{"compound": "SiO2(101) (α-cristobalite, 4.9 single silanols/nm²)", "system": "gain peak (mostly the O-H stretch of OH bonded to Zr) in the infrared difference spectrum (after less before, reacting groups only, field normal to the surface, 20 cm-1 line width) of the step Zr-O-H* + HfCl4 → Zr-O-HfCl3* + HCl (earlier: ZrCl4 binds at O-H and loses Cl as HCl, then H2O replaces the grafted group's Cl with OH, releasing HCl (three times)), lateral cell size 1.6 nm²", "method": "r2SCAN+rVV10", "remark": "not checked against measurements; the product may have lower forms", "infrared intensity gained (per cell, as that of one line of the same height) [km/mol]": 33}